1. gaseous CrCp2, name: bis(cyclopentadienyl)chromium: G0W0@ωB97X-D3(BJ)//ωB97X-D3(BJ) (remark: not checked against measurements) binding energy of occupied level 13, counted from the highest, with levels of like energy grouped 17.8 eV, binding energy of occupied level 14, counted from the highest, with levels of like energy grouped 22.4 eV, binding energy of occupied level 15, counted from the highest, with levels of like energy grouped 26.8 eV
2. gaseous P(NEt2)2(OH), name: bis(diethylamino)(hydroxy)phosphine: G0W0@ωB97X-D3(BJ)//ωB97X-D3(BJ) binding energy of occupied level 13, counted from the highest, with levels of like energy grouped 14.5 eV, binding energy of occupied level 14, counted from the highest, with levels of like energy grouped 14.8 eV, binding energy of occupied level 15, counted from the highest, with levels of like energy grouped 15.3 eV, binding energy of occupied level 16, counted from the highest, with levels of like energy grouped 15.9 eV, binding energy of occupied level 17, counted from the highest, with levels of like energy grouped 16.5 eV, binding energy of occupied level 18, counted from the highest, with levels of like energy grouped 16.9 eV
3. gaseous MnMe(CO)2, name: dicarbonyl(methyl)manganese: G0W0@ωB97X-D3(BJ)//ωB97X-D3(BJ) (remark: not checked against measurements) binding energy of occupied level 13, counted from the highest, with levels of like energy grouped 16.1 eV, binding energy of occupied level 14, counted from the highest, with levels of like energy grouped 16.4 eV, binding energy of occupied level 15, counted from the highest, with levels of like energy grouped 19.4 eV, binding energy of occupied level 16, counted from the highest, with levels of like energy grouped 20.7 eV, binding energy of occupied level 17, counted from the highest, with levels of like energy grouped 35.2 eV
4. gaseous GeMe3(CH2tBu), name: trimethyl(neopentyl)germane: G0W0@ωB97X-D3(BJ)//ωB97X-D3(BJ) (remark: not checked against measurements) binding energy of occupied level 13, counted from the highest, with levels of like energy grouped 21.7 eV, binding energy of occupied level 14, counted from the highest, with levels of like energy grouped 22.2 eV, binding energy of occupied level 15, counted from the highest, with levels of like energy grouped 22.8 eV, binding energy of occupied level 16, counted from the highest, with levels of like energy grouped 25.6 eV